rev-vdW-DF2 predicts that O$_2$ on Ru(10$\bar{1}$5) in the presence of preadsorbed EtCp (1.8 ligands/nm²) (in-plane cell area 1.69 nm²) (remark: an adsorbed state may be short-lived; it may split as it lands) has a shortest bond from adsorbate O to surface Ru of 1.97 Å and a O-O bond length within the adsorbate of 1.44 Å.